First-principles data

## scandium nickel platinum selenide (Sc₄NiPt₃Se₁₄) (R-3m)
DFT (PBEsol) results
alloy formation enthalpy from the Fd-3m parent compounds Sc₂Ni₂Se₇ and Sc₂Pt₂Se₇: 4.155 meV atom⁻¹